* NH* on Co/Si-terminated CoSi2(110), simulation cell of 1.21 nm² in the surface plane: RPBE//rev-vdW-DF2 (remark: not checked against measurements; the surface itself rearranges; at best metastable in rev-vdW-DF2) average formation energy per adsorbate at a coverage of 12.4 nm⁻², relative to gas-phase NH3 and H2 0.24 eV
* cubic MgO [No. 225], interstitial Ti: HSE06 (remark: a lower state may be missing; the guest may have taken a host atom's site; less sure for a partly filled d or f shell; the host's gap may be too narrow; this method missed its lab check) E(4+/3+) - E_VBM 1.83 eV, E_CBM - E(4+/3+) 4.71 eV
* atomic C adsorbed on Ni/Si-terminated NiSi(010) (axes b < a < c): rev-vdW-DF2 smallest bond length between C of the adsorbate and Si of the surface 1.81 Å, smallest bond length between C of the adsorbate and Ni of the surface 1.94 Å
* (CH3)3CN adsorbed on Mo(111), simulation cell of 1.55 nm² in the surface plane: rev-vdW-DF2 (remark: a forced packing, past saturation) surface work function at 5.8 adsorbates/nm² 3.37 eV, q_Bader per adsorbate (average, 5.8 nm⁻²) -0.82 e
* hydroxylated (-111) face of monoclinic-phase HfO2 bearing 2.3 terminal and 2.3 bridging OH groups per square nanometer, Ta atom (bonded to 5 Cl, and to O of the surface) of intact adsorbed TaCl5, 0.76 nm⁻² coverage: r2SCAN on r2SCAN+rVV10 geometries (remark: a bond of the surface opens) Bader atomic charge q(Ta) in the electronic ground state 2.62 e
* the gas-phase dissociative ionization e⁻ + Si(SiH3) → Si⁺ + SiH3 + 2 e⁻: r2SCAN-D4//ωB97X-D3(BJ) (remark: not checked against measurements) 0 K thermochemical threshold energy 10.70 eV
* hydroxylated α-Al2O3(0001) surface with 15.3 bridging OH groups per nm², F atom (bonded to Al; one of 3 alike) of intact adsorbed AlF3, 0.73 nm⁻² coverage: HSE06 ΔSCF on r2SCAN+rVV10 geometries (remark: its lab check passed, but had no case like this) BE(F 1s) relative to E_vac of the surface prior to adsorption (single-line experimental calibration) 689.91 eV
* β-Si3N4(0001) with 6.0 OH and 6.0 NH per nm², carrying the product of Ru(dmbd)(CO)3 → Ru(dmbd)(CO)2* + CO, reaction Ru(dmbd)(CO)2* + H2 → Ru(dmbd)(CO)(H2)* + CO, 1.50 nm² cell, gas at 10 Pa: transition-state theory on optB88-vdW//r2SCAN+rVV10 (remark: not checked against measurements; the adsorbed and transition states count from slightly different forms of the surface; the reference surface relaxed to a lower form; the slab has a lower form) base-10 logarithm of the unimolecular rate constant from the adsorbed state in s⁻¹ at 250 °C -5.3
* diamond cubic Si, B–Cr complex (B_Si–Cr_i), charge 0, spin 5/2, about C3v symmetry, nucleus: Si with 4 Si at 2.35 to 2.36 Å, 4.61 Å from the atom with the most spin, mean of 3 alike: PBEsol on HSE06 geometries site spin magnetisation (Voronoi-cell integration) 0.013 electrons
* clean GaN(10-10), etch step HF(g) → F (on 1 Ga) + H (on 1 N) (HF splitting its H-F bond, starting over Ga and N), periodic slab with a lateral area of 0.99 nm²: r2SCAN+rVV10 (remark: not checked against measurements) product energy relative to the separated reactants -2.79 eV
* PO + I channel of gas-phase POI dissociation: PBE0-D3(BJ)//ωB97X-D3(BJ) (remark: not checked against measurements) bond dissociation energy at 0 K 2.44 eV
* gaseous EtCHO, name: propanal: B2GP-PLYP-D3(BJ)//ωB97X-D3(BJ) vertical ionization potential 10.11 eV, adiabatic ionization energy (AIE) 9.95 eV
* gas-phase dissociative electron attachment e⁻ + ScH(OMe)2 → Sc(OMe)2⁻ + H: B2GP-PLYP-D3(BJ)//ωB97X-D3(BJ) (remark: not checked against measurements) 0 K thermochemical threshold energy 2.36 eV
* gas-phase reaction WF6 + SiF(OH)(OSiH3)2 → W(OSiF(OSiH3)2)F5 + HF, second reactant: a molecular model of a silanol beside a fluoride; surface modeled: silica: ωB97X-D3(BJ) r_W–O (new bond in product 1) 1.83 Å, W-O Mayer BO (bond formed, product 1) 1.23, Hirshfeld partial charge on the W atom of the first product 0.98 e, newly formed H–F bond distance in product 2 0.93 Å, Mayer bond order (MBO) of the newly formed H–F bond in the second product 0.97
* gas-phase elimination of the OH⁻ anion from LaI2(OH)⁻ to leave LaI2: ωB97M-V//ωB97X-D3(BJ) (remark: not checked against measurements) energy change on dissociation at 0 K 5.16 eV
* the aqueous cleavage of the Ge-Si bond of GeH(SiH3)F-SiH3 (a cluster model of SiGe) by HF2⁻, 3 further explicit waters, etchant at 1 mol/L, associative path: PBE0-D3(BJ)/SMD//B3LYP-D4 (remark: this method missed its lab check; the change with temperature is unreliable; rough, as its top isn't a saddle; ωB97M-V's barriers for Ge and SiGe are far above those from measured etch rates) log10 of the reaction rate per bond in 1/s from the Eyring equation at 80 °C with 1 M etchant -10.8
* BHOC(CF3)(CHC(CF3)(O)) adsorbed on Ru(0001): optB88-vdW//rev-vdW-DF2 (remark: the same calculation in rev-vdW-DF2 missed its lab check; some starts fell apart, so it may be short-lived) formation energy, gas references BH3, H2O, CH4, HF and H2 5.25 eV
* isolated system of one neutral rhodium atom and one neutral rhenium atom, lowest state found, impact parameter b = 0, vs. Ecm: scalar-relativistic CCSD(T) (remark: not checked against measurements; lacks spin-orbit coupling, which matters here) turning-point distance for a collision energy of 3 eV 1.718 Å, turning-point distance for a collision energy of 10 eV 1.571 Å, turning-point distance for a collision energy of 30 eV 1.395 Å, turning-point distance for a collision energy of 100 eV 1.170 Å
* L12 MgAg3, r2SCAN-optimized geometry: LAK ρλ at constant λ 8.62 ×10⁻¹⁶ Ω m²
* α-quartz SiO2 [P3221], C on Si's site next to F on O's site, charge +1, C1 symmetry, local vibrational mode: the 2nd highest of 4: r2SCAN (remark: its lab check passed, but had no case like this) ¹²C→¹³C isotope shift of the harmonic frequency for the defect's C atom -38.8 1/cm
* formation of Mo(NH2)* and H* from Mo(NH3)* on the Mo/N-terminated β-Mo2N(001) slab: rev-vdW-DF2 (remark: this method missed its lab check; the barrier may be too low, as DFT didn't follow the whole path) intrinsic activation energy of the surface step, from the adsorbed reactant 0.80 eV
* cubic Y2O3, Al–H complex (Al_Y–H_i), charge state +1, C1 symmetry: RPBE at r2SCAN's lattice (remark: the structure may be metastable in r2SCAN) H-O bond distance at the defect site 0.995 Å, d(H···O) from the defect H to the closest acceptor it faces 1.768 Å, ⟨d(Al–O)⟩ over 4 O neighbors of the defect Al 1.858 Å
* shorted MFM stack of VN(110)/o-Hf0.5Zr0.5O2(001) (Pca21)/VN(110), 8 cation planes thick, ordered alloy, rock-salt VN strained to fit the film, single domain, polarization counted from cubic fluorite, planes counted from the interface that the polarization points away from: r2SCAN+rVV10 (remark: not checked against measurements; the electrode is strained by up to 6.4%; an electrode reconstructed; an interface reacted) plane-resolved DOS at E = EF in cation plane no. 1 0.021 per eV per cation, plane-resolved DOS at E = EF in cation plane no. 2 0.00085 per eV per cation, plane-resolved DOS at E = EF in cation plane no. 3 6.9e-05 per eV per cation, plane-resolved DOS at E = EF in cation plane no. 4 8.5e-06 per eV per cation, plane-resolved DOS at E = EF in cation plane no. 5 2.4e-05 per eV per cation, plane-resolved DOS at E = EF in cation plane no. 6 0.00026 per eV per cation
* 4H-SiC, P–C complex (P_Si–C_i), 4H polytype, charge +1, Cs symmetry, local vibrational mode: the 4th highest of 4, in a phonon gap: r2SCAN (remark: the ground state's spin is unsure) fraction of the mode's kinetic energy on a C atom 1.82 Å from the defect's P atom (larger fraction of 2 such atoms) 0.03, fraction of the mode's kinetic energy on a C atom 1.82 Å from the defect's P atom (smaller fraction of 2 such atoms) 0.03